C in Fd-3m, Ni on C's site, charge 0, spin 1, about C3v symmetry, nucleus: C with 4 C at 1.53 to 1.55 Å, 3.85 Å from the atom with the most spin, mean of 3 alike | DD-PBE0 on HSE06 geometries | isotropic ¹³C hyperfine coupling constant 7.54 MHz | b(¹³C) (where A∥ = a + 2b) 1.20 MHz | Voronoi spin population of the atom 0.016 electrons
beta-SiC, complex formed by a C antisite on the Si site and Al on the Si site, 3C polytype, charge 0, spin 1/2, about Cs symmetry, nucleus: C with 1 C at 1.59 Å, 2 Si at 1.94 Å and 1 Al at 2.19 Å, with the most spin | DD-PBE0 on HSE06 geometries | isotropic ¹³C hyperfine coupling constant 40.2 MHz | b(¹³C) (where A∥ = a + 2b) 40.4 MHz | Voronoi spin population of the atom 0.418 electrons